At the ωB97M-V//ωB97X-D3(BJ) level, the O-loss channel forming MnBr⁻ in DEA to gaseous MnOBr (remark: not checked against measurements; spin-contaminated) shows a minimum energy thermochemically required for the reaction at 0 K of 2.42 eV.
According to LAK on r²SCAN geometries, an O atom (bonded to 2 In and 2 Zn; 3.98 Å from the defect) at an O vacancy (charge 0; the missing O was bonded to 1 In, 2 Ga and 1 Zn; nearest metals Zn at 1.7 Å, Ga at 1.8 Å, Ga at 1.9 Å, In at 2.5 Å and Zn at 3.7 Å) in amorphous InGaZnO4 of low density (5.24 g/cm³) (remark: such values missed their lab check; a learned potential made the glass) has a ¹⁷O NMR quadrupolar coupling parameter C_Q of 2.41 MHz.
According to rev-vdW-DF2, rhodium cluster (4 atoms) on α-phase Al2O3(0001) (fluorinated, 15.3 μ-F per nm²) (unreacted adsorbed state) (remark: the same calculation in r2SCAN+rVV10 missed its lab check) has an energy of the heaped or upright form less the flat-lying form of 0.02 eV.
According to PBEsol, vacancy-compensated Ba-doped Pca2₁ ZrO2, Ba on 3.12% of cation sites and vacancies on 1.56% of O sites (in-plane lattice fixed to the polar phase's (001) plane at +1% biaxial strain, most stable orientation of this phase, one Zr31BaO63 special quasirandom structure) (remark: not checked against measurements) has an energy relative to the polar orthorhombic Pca2_1 film of -5.1 meV per formula unit.
At the r²SCAN-D4//ωB97X-D3(BJ) level, gaseous SiEtCl (name: chloro(ethyl)silicon) (remark: not checked against measurements) shows an IP_vert of 8.49 eV, an adiabatic ionisation potential (AIP) of 8.09 eV, an electron affinity at the fixed neutral geometry of 0.87 eV and an anion vertical electron detachment energy (VEDE) of 1.24 eV.
According to r²SCAN+rVV10 on rescaled r²SCAN geometries, one Cl atom captured by the Al monovacancy in ruthenium aluminide in #221 (remark: not checked against measurements; the lone vacancy reconstructs, with one Ru atom moved from its own site to a site of Al) has a log₁₀(N_vac/N_host) for a trapped Cl fraction of 0.5 at T = 100 °C of -59.0, a log₁₀(N_vac/N_host) for a trapped Cl fraction of 0.5 at T = 400 °C of -32.7 and a log₁₀(N_vac/N_host) for a trapped Cl fraction of 0.5 at T = 800 °C of -20.5.
At the r²SCAN with a full core hole level, an O atom (of a hydroxyl; neighbours Zn at 1.97 Å (which has 5 O), In at 2.31 Å (5 O), In at 2.34 Å (5 O); H at 0.998 Å; 1.0 Å from the defect) at interstitial H (charge +1; as a hydroxyl; nearest metals Zn at 2.3 Å, Zn at 2.3 Å, In at 2.6 Å, In at 2.9 Å and In at 3.0 Å) in amorphous In-Ga-Zn oxide (In:Ga:Zn = 3:1:2) (1 eV broadening, energy scale calibrated to ZnO's measured peak) (remark: not checked against measurements; a learned potential made the glass) shows an O K-edge XAS peak cross-section (1st of 4 peaks) of 0.86 Mb, a σ_abs at O K-edge peak 2 of 4 of 0.97 Mb, an O K-edge absorption cross section at the 3rd of 4 peaks of 1.20 Mb and a σ_abs at the 4th of 4 O K-edge maxima of 0.33 Mb.
According to r²SCAN+rVV10, O-doped wurtzite GaN with O on 6.25% of anion sites and charge-compensating vacancies on 2.08% of cation sites (unstrained Ga47N45O3 supercell) has an ECN of Ga of 4.0, a mean interatomic distance from Ga to its bonded neighbors of 1.939 Å, an ECN of N of 4.0, a mean interatomic distance from N to its bonded neighbors of 1.941 Å, an ECN of O of 3.0 and a mean interatomic distance from O to its bonded neighbors of 1.896 Å.
At the harmonic transition-state theory on rev-vdW-DF2 level, RhCl(PF3)* dissociation into RhCl* and PF3* on N-precovered Rh(111) (6.0 N/nm²) (slab area 1.01 × 10⁻¹⁴ cm² per cell) (remark: this method missed its lab check on clean surfaces' barriers; the layer has a lower arrangement that the search missed) shows a log10(k1/s⁻¹), forward step, T = 200 °C of 0.4, a log10(k1/s⁻¹), forward step, T = 300 °C of 2.5 and a log10(k1/s⁻¹), forward step, T = 400 °C of 4.0.
According to r²SCAN+rVV10, the etch reaction Co(s) + 2 PF3(g) → Co(PF3)2(g) of solid cobalt in P63/mmc has a total reaction energy per atom removed of 1.95 eV.
According to a mean-field microkinetic model on optB88-vdW//rev-vdW-DF2 (worse than guessing on published processes), thermal ALD of Ru on Ru(0001) using RuCl4 and HCHO (doses: 10 Pa for 2 s then 100 Pa for 10 s, with 5 s purges) (remark: this model missed its lab check; unlimited, CVD-like growth from an endless supply of gas, with solid C favoured) has a net Ru deposition per ALD cycle at 400 °C of 19 atoms/nm².
At the scalar-relativistic CCSD(T) level, the Ga + Te system (two neutral atoms in free space) (lowest electronic state found, classical scattering, repulsive part of the potential, vs. center-of-mass energy) (remark: not checked against measurements) shows a momentum-transfer cross section at 100 eV of 4.55 Å² and a momentum-transfer cross section at 300 eV of 2.92 Å².
At the ωB97M-V//ωB97X-D3(BJ) level, the gas-phase dissociative ionization e⁻ + Mo(O)EtCl → MoEtCl + O⁺ + 2 e⁻ (remark: not checked against measurements; a ground state's spin is unsure) shows a minimum energy thermochemically required for the reaction at 0 K of 20.04 eV.
According to ωB97M-V//ωB97X-D3(BJ), the gas-phase dissociative electron attachment e⁻ + ZnMe(SMe) → Zn(SMe)⁻ + CH3 (remark: not checked against measurements) has a minimum energy thermochemically required for the reaction at 0 K of 1.45 eV.
At the harmonic transition-state theory on rev-vdW-DF2 level, the reaction MoOCl2* → MoCl2* + O* on Si-terminated tetragonal MoSi2(112) (remark: this method missed its lab check on barriers) shows a log10(k1/s⁻¹), forward step, T = 200 °C of 9.9, a log10(k1/s⁻¹), forward step, T = 300 °C of 10.4, a log10(k1/s⁻¹), forward step, T = 400 °C of 10.7 and a log10 of the backward rate constant in site⁻¹ s⁻¹ at 300 °C and unit coverages of 5.2.
According to LDA, GaN:Mg,Ti (8.33 and 8.33 cat%, respectively), layered hexagonal structure with the layers fixed flat (fully relaxed Ga40Mg4Ti4N48 supercell, one special quasi-random structure) (remark: not checked against measurements) has an a of 3.315 Å and a cell parameter c of 4.571 Å.
At the LAK level, Si_Hf in a stack of (010)-oriented m-HfO2 between (001)-oriented TiN electrodes with an O excess of 3.7 nm⁻² (in the m-HfO2 dielectric, 3.6 Å from the terminating plane of the electrode at interface 1, first shell of 6 O, density per area 9.4×10¹³ cm⁻²) (remark: one site in one model; includes a wider rearrangement of the stack; only its sign was checked against measurements) shows a ΔΦB,n (> 0 when the effective work function increases) of -0.10 eV.
According to RPBE-D3//r²SCAN+rVV10, O3 adsorbed on α-cristobalite SiO2(101) with 4.9 single silanols per nm² (coverage 0.61 per nm², intact) (remark: the same calculation in r2SCAN+rVV10 missed its lab check) has an adsorption energy E_ads (negative = exothermic) of -0.19 eV.
According to PBEsol (partly with r²SCAN force constants) + T-matrix and Boltzmann transport, carbon replacing boron in zinc-blende boron phosphide in #216 (1E20 defects/cc, defect charge +1, free-carrier scattering off) (remark: the same calculation in r2SCAN missed its lab check on dopants that give free carriers) has a LTC at 300 K with a 20 nm boundary MFP of 32.9 W/mK, a LTC at 300 K with a 100 nm boundary MFP of 100 W/mK and a LTC at 300 K with a 1000 nm boundary MFP of 262 W/mK.
At the r²SCAN+rVV10 on rescaled PBEsol geometries level, the open [11-2] step on the (111) surface of scandium trialuminide (L12 structure, unreconstructed, one layer high, from the vicinal (243) surface with terraces 8.6 Å wide, lowest-energy edge termination in PBEsol at midway chemical potentials, whose least coordinated atom is Sc with 6 neighbours, with 0.33 more Sc atoms per period than the crystal and its terraces would have) (remark: this method missed its lab check) shows a formation energy per step period at the center of the chemical potential range bounded by the pure elements of 1257 meV, a step formation energy β per unit length (chemical potentials halfway between the elemental limits) of 125.8 meV/Å, a formation energy per step period at the chemical potential of elemental aluminum of 1583 meV and a formation energy per step period at the chemical potential of elemental scandium of 932 meV.
According to ωB97M-V/SMD//B3LYP-D4, the transition state in the aqueous cleavage of the Si-O bond of Si(CH3)3-OSi(OH)3 (a cluster model of a silylated oxide or low-k film) by HCl (3 further explicit waters, etchant at 1 mol/L, its parts already together, direct path with no adduct; at this point: Si-Cl forms, Si-O breaks and H transfer) has a Wiberg bond index (WBI) for the Si-O bond to the departing group of 0.40, a central Si atomic charge (IAO) of 1.48 e, a leaving O atom charge (IAO) of -0.85 e and a Wiberg index for the partially formed Si-Cl bond of 0.24.
According to HSE06 ΔSCF on HSE06+D3(BJ) geometries, an S atom (bonded to 3 Mo at 2.39 Å; 2.8 Å from the defect's centre; 1.5 Å into the monolayer MoS2 from the interface) at an O dangling bond (backed by one Si) (charge -1; 0.7 Å into the amorphous SiO2 from the interface) in a stack of a-SiO2 on monolayer MoS2 (remark: atoms' shifts narrowly missed their lab check; one small model of the interface) has a core-level S 2p binding-energy shift (relative to the mean line inside the monolayer MoS2 without the defect) of -0.47 eV.
At the LDA level, titanium-doped ZrO2, monoclinic P21/c polymorph, 18.8% cation-site doping (fully relaxed Zr26Ti6O64 supercell, one special quasi-random structure) (remark: not checked against measurements) shows an energy difference from the polar Pca2_1 phase, E − E(Pca2_1) of -53.8 meV per formula unit.
According to a collision-limit estimate on ωB97M(2)//PBE0-D3(BJ) with Lindemann falloff, the gas-phase reaction SiH3OCH(CH3)2 → SiH3OCHCH3 + CH3 (remark: not checked against measurements) has a log10 of the upper-bound first-order rate constant (s⁻¹) at 300 °C under 100 Pa of N2 of -14.3.